KCrO2 [No. 12], neutral interstitial hydrogen atom, periodic cell with 32 atoms by PBEsol → M_tot per cell 1 Bohr magnetons, highest spin moment of any atom 3.617 Bohr magnetons
MgZn4S5 [I-4] by PBEsol → bulk modulus 74 GPa
ordered Mg0.5Zn0.5O [No. 166], neutral oxygen vacancy, 28-atom simulation cell, with respect to the elemental phases by SevenNet-l3i5 (machine-learned potential) → energy of formation 5.1 eV
Ga2NP [No. 115], oxygen incorporated on the nitrogen sublattice, site fraction 1/8 by PBE+D3 (remark: doubtful: it includes the strain energy of another functional's geometry) → substitutional energy -1.7 eV
Pd4Te3S5 [R3] by PBE → cell volume per atom 20 Å^3/atom
ordered Mg0.75Zn0.25O(010) surface [No. 12], 7.5-Å-thick slab by HSE06@PBE → valence band maximum below the vacuum level 6.0 eV
ZrMoN2 [P-6m2] by PBEsol → bulk modulus 301 GPa
calcite (CaCO3), chlorine incorporated on the oxygen sublattice, site fraction 1/24 by PBEsol → M_tot per cell 1 Bohr magnetons, highest spin moment of any atom 0.195 Bohr magnetons
TiSi2 [No. 15], aluminum incorporated on the silicon sublattice (12-fold site), site fraction 1/20 by PBEsol → unit-cell edge length a 3.525 Å, b-axis length 13.32 Å, c-axis lattice parameter 3.573 Å, average distance from the dopant site to its 12 nearest neighbors 2.746 Å, per-atom volume change ΔV/V_0 0.508 %
Hf2Ti5N7 [No. 2], bismuth incorporated on the titanium sublattice (site 3 of 3), site fraction 1/10 by PBE → density of states N(E) averaged over approximately E_F ± 0.4 eV 0.366 states/eV per atom
GeSi3C3Sn(11-20) surface [No. 156], 5.0-Å-thick slab by PBEsol → surface energy per unit area 1.2 J/m^2
HfSeTe [No. 156], two-dimensional structure, layer count 2 by MS2 → density of states N(E) averaged over approximately E_F ± 0.2 eV 0.200 states/eV per atom
α-Rh2O3(0001) surface, 9.4-Å-thick slab by revPBE → electron affinity 4.4 eV
Al2NP(11-20) surface [No. 156], 8.7-Å-thick slab by r2SCAN (remark: doubtful: it includes the strain energy of another functional's geometry) → surface energy per unit area 0.4 J/m^2
ordered ZnS0.5Te0.5(11-20) surface [No. 156], 8.1-Å-thick slab by PBE+D3 (remark: doubtful: it includes the strain energy of another functional's geometry) → surface energy per unit area 0.3 J/m^2
L21 MnFe2Si by PBEsol (remark: doubtful: the average over energy may be far from the value at the Fermi level itself, and can even change the other way) → density of states N(E) averaged over approximately E_F ± 0.2 eV 1.005 states/eV per atom